Computed values

monoclinic HfO2, Ti_Hf–N_i, total spin moment of 0 μB in the -1 charge state and 1 μB in the -2 charge state, with a metastable structure in the -1 charge state by HISS (remark: one charge is never the lowest (negative U); such barriers missed their lab check, and real ones can be far lower) => classical capture barrier from the configuration-coordinate curves (electron capture at charge -1) 0.39 eV, Marcus capture barrier (electron capture at charge -1) 0.43 eV